{"compound": "Cu (fcc) sigma-3 (111)[11̄0] symmetric tilt grain boundary containing O", "system": "substitutional at a Cu site 0.6 Å from the GB plane, one solute per 0.66 nm²", "method": "r2SCAN meta-GGA", "remark": "this method missed its lab check; the solute relaxes over 1 Å off that site", "solute trapping energy relative to an interstitial site in bulk Cu, negative if trapped [eV]": 0.27}
{"compound": "H segregant at the Ta-terminated Cu(111)/WC-type TaN(0001) coincidence interface", "system": "one impurity atom per 0.66 nm², near-coincidence match of 4:3 surface cells, in-plane rotation 30°, misfit accommodated by straining TaN -0.6% and -0.6%", "method": "DFT (PBEsol)", "remark": "not checked against measurements; an idealized interface, with no sites tried inside the TaN", "segregation energy at the most stable site, relative to an interstitial site in bulk Cu (negative = favorable segregation) [eV]": -0.56}